First-principles data

1. Na2MnTeO6 (R3), Cr substituting for Mn, 1 in 4: r2SCAN lattice constant a 5.119 Å, lattice constant c 15.84 Å, mean distance from the doped site to its 6 nearest neighbours 1.928 Å, change in volume per atom 0.311 %
2. CdZn3Se2Te2 (Amm2): r2SCAN lattice constant a 4.231 Å, lattice constant b 8.540 Å, lattice constant c 12.00 Å
3. LiFeAl2O6 (C2/m), Ru on the Fe site, 1/5 substitution: HSE06 (remark: not the ground state) lattice constant a 4.856 Å, lattice constant b 8.434 Å, lattice constant c 5.438 Å, mean distance from the doped site to its 6 nearest neighbours 1.933 Å, change in volume per atom 1.727 %
4. Mn4ZnN3 (P63/mmc): r2SCAN lattice constant a 2.942 Å, lattice constant c 22.78 Å
5. V2Sn2S5Se3 (Pm), Ga on the Sn site (next to 3 S and 3 Se), 1/4 substitution: r2SCAN+D3(BJ) lattice constant a 6.366 Å, lattice constant b 3.478 Å, lattice constant c 11.60 Å, mean distance from the doped site to its 6 nearest neighbours 2.595 Å, change in volume per atom -1.001 %
6. beta-zinc pyrovanadate (C2/m), Co on the vanadium site, Co doping level: 16.7%: r2SCAN lattice constant a 6.601 Å, lattice constant b 8.411 Å, lattice constant c 5.010 Å, mean distance from the doped site to its 4 nearest neighbours 1.739 Å, change in volume per atom 0.390 %
7. stannite CZTS, Ta on the Cu site, 1/8 substitution: r2SCAN lattice constant a 5.475 Å, lattice constant c 11.02 Å, mean distance from the doped site to its 4 nearest neighbours 2.326 Å, change in volume per atom 4.192 %
8. W2Rh9Ga (P4/mmm), Ta substituting for W, 1 in 8: r2SCAN lattice constant a 3.831 Å, lattice constant c 11.47 Å, mean distance from the doped site to its 12 nearest neighbours 2.721 Å, change in volume per atom 0.208 %
9. Ca3Pd4Sn2 (C2/m): r2SCAN lattice constant a 10.36 Å, lattice constant b 4.535 Å, lattice constant c 8.767 Å
10. Zr3AlC2 MAX phase, Se on the C site, 1/12 substitution: r2SCAN lattice constant a 3.375 Å, lattice constant c 19.91 Å, mean distance from the doped site to its 6 nearest neighbours 2.544 Å, change in volume per atom 2.268 %
11. InGaTe3 (P21/c), Zn substituting for Ga, 1 in 8: r2SCAN lattice constant a 7.481 Å, lattice constant b 8.234 Å, lattice constant c 13.45 Å, mean distance from the doped site to its 4 nearest neighbours 2.668 Å, change in volume per atom -0.083 %
12. BaPd2P (I4_1/amd): r2SCAN lattice constant a 5.166 Å, lattice constant c 15.50 Å
13. Ba2LaTaO6 (R-3), Fe substituting for Ta, 1 in 4: r2SCAN lattice constant a 6.094 Å, lattice constant c 14.77 Å, mean distance from the doped site to its 6 nearest neighbours 1.892 Å, change in volume per atom -2.264 %
14. InGaNAs (Pmm2): r2SCAN lattice constant a 3.622 Å, lattice constant b 3.834 Å, lattice constant c 5.395 Å
15. VMo2TaS8 (Pmm2), Bi on the Mo site (site 2 of 2), 1/4 substitution: r2SCAN+D3(BJ) lattice constant a 3.312 Å, lattice constant b 12.11 Å, lattice constant c 5.717 Å, mean distance from the doped site to its 6 nearest neighbours 2.648 Å, change in volume per atom 5.732 %
16. Cu2ZnSiTe4 (Fmm2): PBEsol lattice constant a 8.408 Å, lattice constant b 8.415 Å, lattice constant c 11.78 Å, density 5.826 g/cm³, mean distance to the nearest neighbour 2.548 Å, mean distance from Cu to its 4 nearest neighbours 2.529 Å; vs expt.: Cu2ZnSiTe4 (stannite, I-42m): density 5.77 g/cm³ (300 K, X-ray)